DFT results

At the a mean-field microkinetic model on RPBE//rev-vdW-DF2 (worse than guessing on published processes) level, thermal ALD of CuAl2 on Al-terminated θ-CuAl2(001) from [Cu(Me-amd)]2, then Al(CH3CH(CH2)CH3)3 (doses: 10 Pa for 2 s then 100 Pa for 10 s, with 5 s purges, Me-amd: N,N'-dimethylacetamidinate) (remark: this model missed its lab check; growth from the precursor alone may be false; the precursor already loosens a ligand as it lands; the model has no sink for the precursor's carbon, so any that stays limits growth; saturation is unsure, as dense layers rebuild the surface; no growth of CuAl2, with solid AlN favoured; that may be false, as this functional puts deposition too far uphill; not yet steady) shows a net Al GPC at 100 °C of 0.00 atoms/nm² and a net Cu GPC at 100 °C of 0.00 atoms/nm².
According to a mean-field microkinetic model on RPBE//rev-vdW-DF2 (worse than guessing on published processes), thermal ALD of CoAl on Al/Co-terminated CoAl(110) from Co(iPr-amd)2, then Al(N(CH3)2)3, then H2 (doses: 10 Pa for 2 s then 100 Pa for 10 s then 100 Pa for 10 s, with 5 s purges, iPr-amd: N,N'-diisopropylacetamidinate) (remark: this model missed its lab check; the precursor already loosens a ligand as it lands; the model has no sink for the precursor's carbon, so any that stays limits growth; the precursor may be bound too weakly, as this method favours another spin; no growth of CoAl; that may be false, as this functional puts deposition too far uphill; not yet steady) has a net Al GPC at 400 °C of 0.27 atoms/nm² and a net Co GPC at 400 °C of 0.00 atoms/nm².
According to a mean-field microkinetic model on RPBE//rev-vdW-DF2 (worse than guessing on published processes), thermal ALD of TiAl on Al-terminated γ-TiAl(110) from Ti(C6H6)2, then AlCl3, then H2 (doses: 10 Pa for 2 s then 100 Pa for 10 s then 100 Pa for 10 s, with 5 s purges) (remark: this model missed its lab check; the model has no sink for the precursor's carbon, so any that stays limits growth; saturation is unsure, as dense layers rebuild the surface; no growth of TiAl; that may be false, as this functional puts deposition too far uphill) has a net Al GPC at 100 °C of 0.00 atoms/nm², a net Ti GPC at 100 °C of 0.00 atoms/nm², a net Al GPC at 200 °C of -0.046 atoms/nm² and a net Ti GPC at 200 °C of -0.046 atoms/nm².
According to a mean-field microkinetic model on optB88-vdW//rev-vdW-DF2 (worse than guessing on published processes), the RhH(PF3)4/purge/AlH3(N(CH3)3)/purge sequence for thermal RhAl ALD on Al/Rh-terminated RhAl(110) (doses: 10 Pa for 2 s then 100 Pa for 10 s, with 5 s purges) (remark: this model missed its lab check; growth from the precursor alone may be false; saturation is unsure, as dense layers rebuild the surface; no growth of RhAl, with solid C favoured; that may be false, as this functional puts deposition too far uphill; the co-reactant alone keeps depositing its own metal) has a net Al GPC at 200 °C of 0.00 atoms/nm² and a net Rh GPC at 200 °C of 0.00 atoms/nm².
According to a mean-field microkinetic model on optB88-vdW//rev-vdW-DF2 (worse than guessing on published processes), thermal ALD of RuAl on Al-terminated RuAl(100) from RuCl4, then Al(CH3)3 (doses: 10 Pa for 2 s then 100 Pa for 10 s, with 5 s purges) (remark: this model missed its lab check; growth from the precursor alone may be false; saturation is unsure, as dense layers rebuild the surface; unlimited, CVD-like growth from an endless supply of gas) has a net Al GPC at 300 °C of 4.6 atoms/nm² and a net Ru GPC at 300 °C of 3.8 atoms/nm².
According to a mean-field microkinetic model on r²SCAN+rVV10//rev-vdW-DF2 (worse than guessing on published processes), thermal ALD of Al3Ti on Al-terminated Al3Ti(110) from Ti(CH3)2Cp2, then AlCl3, then H2 (doses: 10 Pa for 2 s then 100 Pa for 10 s then 100 Pa for 10 s, with 5 s purges) (remark: this model missed its lab check; the model has no sink for the precursor's carbon, so any that stays limits growth; saturation is unsure, as dense layers rebuild the surface; no growth of Al3Ti, with solid TiC favoured; that may be false, as this functional puts deposition too far uphill) has a net Al GPC at 100 °C of 0.00 atoms/nm², a net Ti GPC at 100 °C of 0.00 atoms/nm², a net Al GPC at 200 °C of 0.00 atoms/nm² and a net Ti GPC at 200 °C of 0.00 atoms/nm².
According to a mean-field microkinetic model on RPBE//rev-vdW-DF2 (worse than guessing on published processes), thermal ALD of NiAl on Al/Ni-terminated NiAl(110) from Ni(Me-amd)2, then Al(CH3CH(CH2)CH3)3 (doses: 10 Pa for 2 s then 100 Pa for 10 s, with 5 s purges, Me-amd: N,N'-dimethylacetamidinate) (remark: this model missed its lab check; growth from the precursor alone may be false; the precursor already loosens a ligand as it lands; the model has no sink for the precursor's carbon, so any that stays limits growth; unlimited, CVD-like growth from an endless supply of gas, off the film's composition, with solid C favoured; not yet steady) has a net Al GPC at 200 °C of 0.00 atoms/nm² and a net Ni GPC at 200 °C of 0.66 atoms/nm².
According to a mean-field microkinetic model on optB88-vdW//rev-vdW-DF2 (worse than guessing on published processes), thermal ALD of IrAl on Al/Ir-terminated IrAl(110) from Ir(EtCp)(cod), then AlI3, then H2 (doses: 10 Pa for 2 s then 100 Pa for 10 s then 100 Pa for 10 s, with 5 s purges, cod: 1,5-cyclooctadiene) (remark: this model missed its lab check; the model has no sink for the precursor's carbon, so any that stays limits growth; no growth of IrAl; that may be false, as this functional puts deposition too far uphill; not yet steady) has a net Al GPC at 200 °C of 0.00 atoms/nm² and a net Ir GPC at 200 °C of 0.00 atoms/nm².
According to a mean-field microkinetic model on rev-vdW-DF2 (worse than guessing on published processes), thermal ALD of Al3Ta on Al-terminated Al3Ta(110) from TaBr5, then AlI3, then H2 (doses: 10 Pa for 2 s then 100 Pa for 10 s then 100 Pa for 10 s, with 5 s purges) (remark: this model missed its lab check; saturation is unsure, as dense layers rebuild the surface; no growth of Al3Ta; that may be false, as this functional puts deposition too far uphill) has a net Al GPC at 300 °C of 0.00 atoms/nm², a net Ta GPC at 300 °C of 0.00 atoms/nm², a net Al GPC at 400 °C of 0.00 atoms/nm² and a net Ta GPC at 400 °C of 0.0083 atoms/nm².